| Formula | Symmetry | System | Theory | Remark | Result |
|---|---|---|---|---|---|
| As1 In4 N2 P1 | Pm | - | revTPSS | doubtful: it includes the strain energy of another functional's geometry | heat of formation 0.17 eV atom⁻¹ |
| ordered Hf₀.₅Ti₀.₅Ge | Amm2 | +3% biaxial (001) strain at constant perpendicular cell length | DFT (PBEsol) | - | calculated electronic band gap 0.00 eV |